## [WO(C6H4O2)(OH)(H2O)2]⁰(aq), distorted octahedral, doublet, ligand bound by 2 phenolic O; ligand, in any protonation state: catecholate
ωB97M-V/SMD//B3LYP-D4 with no outer waters results
partial charge on W from IAO population analysis: 1.90 e
intrinsic atomic orbital (IAO) charge of the catecholato ligand: -1.08 e
average H2O ligand charge (IAO): 0.18 e
IAO partial charge of the OH ligand: -0.48 e
oxo ligand charge (IAO): -0.69 e
highest IAO charge on any H atom: 0.452 e